DFT results

| Compound | Symmetry | System | Functional | Remark | Substitution energy [eV] |
|---|---|---|---|---|---|
| Ge8SSe5Te2 | #6 | phosphorus-on-tellurium substitution (site 2 of 2), substitution level 1/4 | DFT-HSE06 | doubtful: it includes the strain energy of another functional's geometry | 1.13 |
| CdZn4S4Se | #119 | iodine-on-selenium substitution, substitution level 1/5 | PET-MAD-S 1.6 (machine-learned potential) | - | 0.92 |